DFT results

ZrTiS4 [P-3m1], +5.4% shear deformation between [0001] and [1-100] / optB88-vdW / energy relative to the unstrained structure 2.344 meV atom⁻¹ / tangential stress 0.617 GPa
HfTaSn2S8, freestanding sheet, biaxial strain ε∥ = +1.5% / PET-OMat-S (machine-learned potential) / energy relative to the unstrained structure 4.376 meV atom⁻¹ / avg. in-plane σ2D (tension > 0) 1.161 N/m
BaCaCd4Sb4 [P2/m], +3% axial strain in the [010] direction / PET-OMat-S (machine-learned potential) / energy relative to the unstrained structure 4.263 meV atom⁻¹ / σ (uniaxial, tension positive) 1.439 GPa
TaNbO5 [C2/m], -2% axial strain in the [010] direction / DFT (PBE) / energy relative to the unstrained structure 8.170 meV atom⁻¹ / σ (uniaxial, tension positive) -8.151 GPa
Fe3CoNi8 [P2/m], +3% biaxial strain in the (010) plane, other dimensions held / MACE-MPA-0 (machine-learned potential) / energy relative to the unstrained structure 25.65 meV atom⁻¹ / avg. in-plane stress (+ = tension) 11.38 GPa
pyrochlore Y2Hf2O7 [Fd-3m], -1% uniaxial strain along [110] / PET-OMat-S (machine-learned potential) / energy relative to the unstrained structure 1.024 meV atom⁻¹ / σ (uniaxial, tension positive) -2.510 GPa
LuSi2TaO8 [I-4], +1.2% equibiaxial strain in (001) / MACE-MPA-0+D3(BJ) (machine-learned potential) / energy relative to the unstrained structure 3.966 meV atom⁻¹ / avg. in-plane stress (+ = tension) 5.346 GPa
CoAl [R-3m], -0.75% uniaxial strain along [11-20] / SevenNet-0 (machine-learned potential) / energy relative to the unstrained structure 0.217 meV atom⁻¹ / σ (uniaxial, tension positive) -0.755 GPa
Bi7Sb [R3m], +2% axial strain in the [0001] direction / BLYP (remark: doubtful: it relaxed to a cell whose proportions differ from the given one's by over 8%) / energy relative to the unstrained structure 0.439 meV atom⁻¹ / σ (uniaxial, tension positive) 0.154 GPa
cubic double perovskite Ba2BiTaO6, -0.8% equibiaxial strain in (001) / DFT (PBE) / energy relative to the unstrained structure 2.091 meV atom⁻¹ / avg. in-plane stress (+ = tension) -2.333 GPa
Mg2SnGeO6 [R3], +0.75% shear strain between [0001] and [11-20] / rigid-ion Morse (force field) / energy relative to the unstrained structure 0.108 meV atom⁻¹ / tangential stress 0.432 GPa
GaB5As6 [Pmm2], -2% axial strain in the [001] direction / r2SCAN meta-GGA / energy relative to the unstrained structure 4.136 meV atom⁻¹ / σ (uniaxial, tension positive) -4.305 GPa
NiPd [P-3m1], -0.75% axial strain in the [1-100] direction / MEAM (force field) / energy relative to the unstrained structure 0.474 meV atom⁻¹ / σ (uniaxial, tension positive) -1.548 GPa
Ag [Fm-3m], +3% uniaxial strain along [110], other dimensions held / MACE-MPA-0 (machine-learned potential) / energy relative to the unstrained structure 5.622 meV atom⁻¹ / σ (uniaxial, tension positive) 3.114 GPa
Ge7Si3 [R3m], -1.6% equibiaxial strain in (10-10) / GFN1-xTB (tight binding) / energy relative to the unstrained structure 5.369 meV atom⁻¹ / avg. in-plane stress (+ = tension) -2.306 GPa
SiGe [Pm], +1.6% uniaxial strain along [010] / Tersoff (force field) / energy relative to the unstrained structure 2.475 meV atom⁻¹ / σ (uniaxial, tension positive) 2.319 GPa
ZrSnSe4 [P-3m1], -2% equibiaxial strain in (0001) / r²SCAN+D3(BJ) / energy relative to the unstrained structure 9.556 meV atom⁻¹ / avg. in-plane stress (+ = tension) -3.008 GPa
BaTiTe3 [P63/mmc], -2% equibiaxial strain in (0001) / PET-MAD-S 1.6 (machine-learned potential) / energy relative to the unstrained structure 6.498 meV atom⁻¹ / avg. in-plane stress (+ = tension) -1.693 GPa
ZrTi3O8 [C222], -1.6% axial strain in the [001] direction / DFT (PBE) / energy relative to the unstrained structure 1.507 meV atom⁻¹ / σ (uniaxial, tension positive) -2.322 GPa
MoSeTe [P3m1], +1.5% shear deformation between [11-20] and [0001] / DFT-LDA / energy relative to the unstrained structure 0.296 meV atom⁻¹ / tangential stress 0.281 GPa
Au [Fm-3m], +1.5% biaxial strain in the (001) plane / EAM (force field) / energy relative to the unstrained structure 1.462 meV atom⁻¹ / avg. in-plane stress (+ = tension) 0.720 GPa
Hg2ClI [I4mm], +3% axial strain in the [110] direction / r²SCAN+D3(BJ) / energy relative to the unstrained structure 2.213 meV atom⁻¹ / σ (uniaxial, tension positive) 0.768 GPa
ZnSnO3 [R32], -1.2% equibiaxial strain in (0001) / PET-OMAD-S (machine-learned potential) / energy relative to the unstrained structure 3.225 meV atom⁻¹ / avg. in-plane stress (+ = tension) -3.790 GPa
ScInO3 [R32], +3% biaxial strain in the (0001) plane / DFT (PBE) / energy relative to the unstrained structure 21.62 meV atom⁻¹ / avg. in-plane stress (+ = tension) 8.757 GPa